Cr$_3$PtN in P$\bar{4}$m2 was studied in DFT-r2SCAN, where its normalized volume derivative of the magnetic moment, (V/M)(dM/dV) equals 1.08 and its K equals 165 GPa.
ErFe₄Al₈ in #139 was studied in DFT-r2SCAN (remark: 4f moments left out), where its normalized volume derivative of the magnetic moment, (V/M)(dM/dV) equals 1.54 and its K equals 120 GPa.